DFT results

crystal  system  method  remark  result
gaseous InH3(C2H4)⁺  doublet, rearranged, cation of: (ethylene)trihydridoindium  ωB97X-D3(BJ)  -  vibrational zero-point energy 2.045 eV
the reaction Pt(CH2)* → Pt* + CH2* on Si-terminated PtSi(011) (axes b < a < c)  -  rev-vdW-DF2  this method missed its lab check; the saddle has no imaginary mode on a rigid slab  energy barrier for the surface reaction from the adsorbed initial state 0.51 eV